Crystal	System	Functional	Remark	Peak cross-section of the O K-edge absorption (1st of 2 peaks) [Mb]	Peak cross-section of the O K-edge absorption (2nd of 2 peaks) [Mb]
low-density a-InGaZnO<sub>4</sub> model with ρ = 5.53 g·cm⁻³	O atom (neighbours Ga at 1.82 Å (which has 4 O), Ga at 1.84 Å (4 O), Zn at 1.97 Å (3 O); 2.66 Å from the defect) at an O vacancy (charge 0; the missing O was bonded to 2 Ga and 2 Zn; nearest metals Ga at 1.2 Å, Zn at 1.8 Å, Zn at 1.9 Å, Ga at 2.6 Å and Ga at 2.9 Å), broadened by 1 eV, energy scale aligned to the experimental peak of ZnO	r2SCAN with half a core hole	not checked against measurements; a learned potential made the glass	0.74	1.52